Simulation summary

compound; symmetry; case; functional; remark; result
trigonal Ge7C; P3m1; -; GFN1-xTB (tight binding); -; "density of states N(E) averaged over approximately EF ± 0.2 eV 0.130 states/eV per atom; elastic stiffness coefficient c11 109.2 GPa; elastic stiffness coefficient c12 100.7 GPa; elastic stiffness coefficient c13 58.08 GPa; elastic stiffness coefficient c33 158.6 GPa; elastic stiffness coefficient c44 24.05 GPa"
rhombohedral Mo2Ru3; R-3m; -1% equibiaxial strain in (10-10); PBE; -; "density of states N(E) averaged over approximately EF ± 0.2 eV 1.238 states/eV per atom; total energy per atom referenced to zero strain 4.742 meV per atom; average in-plane stress (tensile positive) -4.992 GPa"
Ti4SSeTe6; -; sheet; PBE+D3(BJ); -; density of states N(E) averaged over approximately EF ± 0.2 eV 0.457 states/eV per atom
L21 Ni2MgSn; -; -; PW91; -; "density of states N(E) averaged over approximately EF ± 0.2 eV 0.486 states/eV per atom; average band velocity magnitude at EF 6.653 10⁵ m/s"
tetragonal AgGaSeTe; P4mm; -; r²SCAN; doubtful; density of states N(E) averaged over approximately EF ± 0.2 eV 0.501 states/eV per atom
NbNiSi; F-43m; at 6 GPa; WC; -; "density of states N(E) averaged over approximately EF ± 0.2 eV 0.861 states/eV per atom; average band velocity magnitude at EF 3.348 10⁵ m/s"
orthorhombic Ni5Al3; Cmmm; fixed Ni5Ga3 cell; PBEsol; -; density of states N(E) averaged over approximately EF ± 0.2 eV 0.459 states/eV per atom
orthorhombic Fe2CoPd2Ni; Amm2; [010] axis strained uniaxially by +3%; PBEsol; -; "density of states N(E) averaged over approximately EF ± 0.2 eV 0.841 states/eV per atom; near-EF spin polarization -66.40 %; max. atomic spin moment ms 2.994 Bohr magnetons"
rhombohedral B2NSb; R3m; -; r²SCAN; -; "density of states N(E) averaged over approximately EF ± 0.2 eV 0.183 states/eV per atom; average band velocity magnitude at EF 4.388 10⁵ m/s"
MnFe6Pt2Pd; P4mm; +1% uniaxial strain along [001], other dimensions held; PBEsol; -; "density of states N(E) averaged over approximately EF ± 0.2 eV 0.895 states/eV per atom; near-EF spin polarization -16.21 %; max. atomic spin moment ms 2.902 Bohr magnetons; total energy per atom referenced to zero strain 1.044 meV per atom; stress along the uniaxial loading direction (positive for tension) 2.734 GPa"
orthorhombic Ir2CoPtAl4; Cmmm; -; LDA; -; "density of states N(E) averaged over approximately EF ± 0.2 eV 0.472 states/eV per atom; near-EF spin polarization -5.51 %; max. atomic spin moment ms 0.449 Bohr magnetons"
hexagonal Au2AgSn; P-6m2; fixed Au2CuSn cell; PBE; -; "density of states N(E) averaged over approximately EF ± 0.2 eV 0.346 states/eV per atom; average band velocity magnitude at EF 10.07 10⁵ m/s"